DFT results

rVV10 gives InGaSe2 (space group R3m) an elastic constant C44 of 9.41 GPa and a Poisson's ratio (Hill average) of 0.277.
PBEsol predicts that rhombohedral Hg2Cd2S3Te (space group R3m) has an elastic constant C44 of 12.32 GPa, a Poisson's ratio (Hill average) of 0.376, a longitudinal speed of sound in a polycrystal of 3.361 km/s, a transverse speed of sound in a polycrystal of 1.500 km/s and an elastic Debye temperature of 167.7 K.
PET-OMat-S (machine-learned potential) gives rhombohedral B7N6P (space group R3m) an elastic constant C44 of 267.9 GPa, a Poisson's ratio (Hill average) of 0.184, a Vickers hardness (empirical estimate) of 37.43 GPa, a longitudinal speed of sound in a polycrystal of 13.66 km/s, a transverse speed of sound in a polycrystal of 8.502 km/s and an elastic Debye temperature of 1488 K.
PET-MAD-S 1.6 (machine-learned potential) predicts that tetragonal TiCuAl4 (space group I4/mmm) has an elastic constant C44 of 52.91 GPa and a Poisson's ratio (Hill average) of 0.290.
SevenNet-0 (machine-learned potential) gives WRu2Ni (space group I4/mmm) an elastic constant C44 of 87.22 GPa, a Poisson's ratio (Hill average) of 0.412, a longitudinal speed of sound in a polycrystal of 5.152 km/s, a transverse speed of sound in a polycrystal of 1.991 km/s and an elastic Debye temperature of 280.9 K.
MACE-MPA-0 (machine-learned potential) predicts that rhombohedral MoAu3 (space group R-3m) has an elastic constant C44 of 25.05 GPa, a Poisson's ratio (Hill average) of 0.426, a longitudinal speed of sound in a polycrystal of 3.309 km/s, a transverse speed of sound in a polycrystal of 1.189 km/s and an elastic Debye temperature of 155.5 K.
MACE-MPA-0 (machine-learned potential) gives tetragonal CuRh2Pt (space group I4/mmm) an elastic constant C44 of 125.7 GPa, a Poisson's ratio (Hill average) of 0.318, a longitudinal speed of sound in a polycrystal of 4.927 km/s, a transverse speed of sound in a polycrystal of 2.543 km/s and an elastic Debye temperature of 352.1 K.
PET-OMat-S (machine-learned potential) predicts that TaTiSi (space group P-62m) has an elastic constant C44 of 112.4 GPa, a Poisson's ratio (Hill average) of 0.266, a longitudinal speed of sound in a polycrystal of 5.780 km/s, a transverse speed of sound in a polycrystal of 3.264 km/s and an elastic Debye temperature of 430.6 K.